We ran r2SCAN+U on ZnV3O(PO4)3 (space group P2_1, #4) and found that its atomic volume is 12.0 Å³/atom.
We ran r²SCAN on Li2EuScF8 (space group I-4, #82) and found that its atomic volume is 11.4 Å³/atom.
When CdIn2Se3S (space group P1, #1) is calculated with r2SCAN+rVV10, the atomic volume is 27.8 Å³/atom.
We ran r²SCAN on BaNiUS3 (space group Cmcm, #63) and found that its atomic volume is 22.8 Å³/atom.
We ran r²SCAN on Sc3Mg3PdGe2 (space group P-62m, #189) and found that its atomic volume is 19.2 Å³/atom.
When NpTeO6 (space group R-3) is calculated with r²SCAN, the atomic volume is 14.0 Å³/atom.
We ran r2SCAN+rVV10 on plutonium(IV) bromide (space group C2/c, #15) and found that its atomic volume is 35.0 Å³/atom.
When V2RuPt8 (space group C2/m, #12) is calculated with r²SCAN, the atomic volume is 14.8 Å³/atom.
When LaAgSnTe3 (space group Cmcm, #63) is calculated with r2SCAN+rVV10, the atomic volume is 31.2 Å³/atom.
We ran r2SCAN+U on CsTl2Cu2F7 (space group I4/mmm, #139) and found that its atomic volume is 16.2 Å³/atom.
When MnPaGe2O8 (space group I-4m2) is calculated with r2SCAN+U, the atomic volume is 12.2 Å³/atom.
We ran r2SCAN+rVV10 on Fr2SeBr6 (space group Fm-3m) and found that its atomic volume is 35.1 Å³/atom.
When Rb4PuO5 (space group I4, #79) is calculated with r2SCAN+U, the atomic volume is 20.9 Å³/atom.
We ran r²SCAN on NaLiTlSb (space group F-43m) and found that its atomic volume is 24.4 Å³/atom.
We ran r2SCAN+rVV10 on La6CTe5 (space group C2/m) and found that its atomic volume is 31.6 Å³/atom.
We ran r²SCAN on Sr2PtIrO6 (space group C2/m, #12) and found that its atomic volume is 13.6 Å³/atom.
When SrCe2Se2F4 (space group I4/mmm, #139) is calculated with r²SCAN, the atomic volume is 18.8 Å³/atom.
We ran r²SCAN on YTaCo4B4 (space group P4/mmm) and found that its atomic volume is 10.6 Å³/atom.
We ran r²SCAN on Mg2Zr2Ir3 (space group R-3m, #166) and found that its atomic volume is 18.4 Å³/atom.
When Y6InAl (space group P4/mmm, #123) is calculated with r²SCAN, the atomic volume is 28.3 Å³/atom.
When CaNi2Zn9 (space group I41/amd) is calculated with r²SCAN, the atomic volume is 14.8 Å³/atom.
When BaNiPtIn2 (space group P4/nmm, #129) is calculated with r²SCAN, the atomic volume is 23.5 Å³/atom.
When Rb2NiNp3O12 (space group R-3m) is calculated with r²SCAN, the atomic volume is 17.0 Å³/atom.
We ran r²SCAN on Pd6Au5In (space group Immm, #71) and found that its atomic volume is 16.4 Å³/atom.